crystal & case & functional & remark & ΔE‡ to reach the t phase [meV per formula unit] \\
\hline
ZrO2:Gd (Pca2₁, 12.5% cation-site substitution, 3.12% of O sites vacant for charge balance) & uniform switching through the tetragonal structure, (001) film, ε_biax = +2%, one quasirandom Zr28Gd4O62 cell & HSE06 on r2SCAN+rVV10 geometries & not checked against measurements; a more distorted form of the stress-free polar phase is lower; the tetragonal structure is distorted; the reversed state isn't stable & 5.5 \\
Hf0.5Zr0.5O2:Y (Pca2₁, 12.5% cation-site substitution, 3.12% of O sites vacant for charge balance) & uniform switching through the tetragonal structure, (111) film, ε_biax = 0%, one quasirandom Hf14Zr14Y4O62 cell & r2SCAN+rVV10 & not checked against measurements; the reversed state isn't stable & 17.7 \\